Simulation summary

Calculations on B2O4Zn in I-4, no. 82 (temperature: 300) with DFT-r2SCAN yield a κ$_L$,c(300 K) from DFT (r2SCAN) + phonon BTE of 29.08 W/m-K and a κ$_{lat}$/α$_{linear}$ (r2SCAN, 300 K) of 7.19 MW/m. Calculations on rock-salt MnN in Fm$\bar{3}$m with DFT-r2SCAN yield a largest local moment of 3.30 μB, a μ_0M_s of 0.00 T, a modulus of the electron spin polarization P(E$_F$) of 0.00 % and a ferromagnetic stabilization energy relative to the lowest competing magnetic order of -121 meV per magnetic atom. In the lab, MnN (θ, tetragonally distorted rocksalt, I4/mmm) shows an ordered moment of 3.3 μB (for Mn, 298 K, neutron powder diffraction). Calculations on a (11$\bar{2}$0)-oriented surface of rhombohedral NbW$_3$ in R$\bar{3}$m with DFT-r2SCAN yield a work function of 4.69 eV. Calculations on orthorhombic BiSc$_5$Se$_4$ in Immm with DFT-r2SCAN yield a B$_0$ of 81 GPa.